Computed values

With DFT-r2SCAN, we obtain for Si3Ge5 (space group Pmm2, #25) an a-axis length of 3.947 Å, a lattice parameter b of 7.892 Å, a c-axis lattice parameter of 5.566 Å, a calculated density of 4.285 g cm⁻³, an average distance from each atom to its closest neighbor of 2.395 Å and a shortest Ge–neighbor distance in the first coordination shell of 2.405 Å.
With DFT-PBE, we obtain for cubic perovskite CsHgCl3 (uniaxial strain ε = +0.75% along [110]) a strain energy per atom of 0.130 meV atom⁻¹ and an axial stress under uniaxial loading (tensile positive) of 0.190 GPa.
Calculations on MnCuAlSn (space group P4mm, #99) (+3.6% biaxial strain parallel to (001)) with DFT-PBEsol yield a cell volume per atom of 15.1 Å^3/atom.
Calculations on Mn4Zr2Si5 (space group Ibam, #72) with DFT-PBE yield a total magnetic moment per atom of 0.00 Bohr magnetons per atom.
Calculations on CaScNH2 (space group P-6m2, #187) with PBE+D3(BJ) yield a cell volume per atom of 18.0 Å^3/atom.
Calculations on Mg2SmNd (space group Fm-3m) (on the lattice of Li2SmNd) with DFT-r2SCAN yield a total magnetic moment per atom of 2.63 Bohr magnetons per atom.
With HSEsol, we obtain for K2SiO3 (space group C2/c) a calculated smallest direct gap of 4.229 eV.
With MACE-MPA-0 (machine-learned potential), we obtain for Pb3Se2Te (space group P-3m1, #164) (+0.75% biaxial strain parallel to (0001)) a strain energy per atom of 0.646 meV atom⁻¹ and an average in-plane normal stress (+ tensile, − compressive) of 0.431 GPa.
Calculations on RhCoAl2 (space group P4/mmm, #123) (under uniaxial strain of +1.5% in the [100] direction, other dimensions fixed) with DFT-PBEsol yield a DOS within ~0.2 eV of EF of 0.398 states/eV per atom and a mean magnitude of the group velocity on the Fermi surface of 3.645 10⁵ m/s.
Calculations on Cd2HgZnTe4 (space group P3m1, #156) with Stillinger-Weber (force field) yield a lowest optical-branch frequency at the BZ center (negative for an imaginary mode) of 31.01 cm-1.
With DFT-PBE, we obtain for HfMoN2 (space group P-3m1, #164) (remark: doubtful) a DOS within ~0.2 eV of EF of 0.286 states/eV per atom and a mean magnitude of the group velocity on the Fermi surface of 3.458 10⁵ m/s.
Calculations on HfTiN2 (space group P4/mmm) (-1.5% biaxial strain in the (001) plane) with DFT-PBEsol yield a lowest optical-branch frequency at the BZ center (negative for an imaginary mode) of 212.6 cm-1.
With WC, we obtain for calcite calcium carbonate (applied [1-100]–[0001] shear of +0.75%) (remark: doubtful) a hole conductivity effective mass (directional harmonic mean) of 2.381 m₀.
With MACE-MPA-0 (machine-learned potential), we obtain for HfTa3C2As2 (space group P3m1, #156) a compression modulus of 227 GPa.
Calculations on CsKI2 (space group P-3m1) with DFT (LDA) yield a calculated bandgap of 3.41 eV.
Calculations on 3C-silver (under uniaxial strain of +3.6% in the [110] direction, other dimensions fixed) with EAM (force field) yield a strain energy per atom of 9.747 meV atom⁻¹ and an axial stress under uniaxial loading (tensile positive) of 4.817 GPa.
Calculations on Mo2SSe3 (space group P-3m1, #164) with GFN1-xTB (tight binding) (remark: doubtful: it relaxed to a cell whose proportions differ from the given one's by over 8%) yield a cell volume per atom of 19.7 Å^3/atom.
Calculations on Si2CO6 (space group C2, #5) (under uniaxial strain of +2% in the [010] direction, other dimensions fixed) with DFT-PBE yield a calculated smallest direct gap of 6.085 eV.
Calculations on MoSSe (space group P63mc, #186) (+2.25% (0001) biaxial strain, out-of-plane dimension fixed) with PBE+D3(BJ) yield a strain energy per atom of 13.62 meV atom⁻¹ and an average in-plane normal stress (+ tensile, − compressive) of 5.242 GPa.
Calculations on a nanosheet of TiGeS2Se2 with revPBE (remark: doubtful) yield a DOS within ~0.2 eV of EF of 0.173 states/eV per atom.
With DFT-PBE, we obtain for SrMg (space group Pm-3m, #221) a calculated density of 2.533 g cm⁻³, an average distance from each atom to its closest neighbor of 3.625 Å, an a-axis length of 4.186 Å and a mean bond length between the Mg site and its 8 nearest neighbours of 3.625 Å.
Calculations on gallium telluride (space group P63mc, #186) with PBE+D3(BJ) (remark: doubtful: the gap is so narrow that the bands may be crossed or inverted) yield a calculated bandgap of 0.10 eV. In the lab, GaTe (C2/m) shows a band gap of 1.66 eV (298 K).
With MACE-MPA-0 (machine-learned potential), we obtain for magnesium hafnate (space group Cmce, #64) a formation enthalpy of -3.29 eV/atom.
With PET-OMat-S (machine-learned potential), we obtain for Ga3Al2Sb3Bi2 (space group R3m, #160) (+2% biaxial strain parallel to (0001)) a strain energy per atom of 7.073 meV atom⁻¹ and an average in-plane normal stress (+ tensile, − compressive) of 1.732 GPa.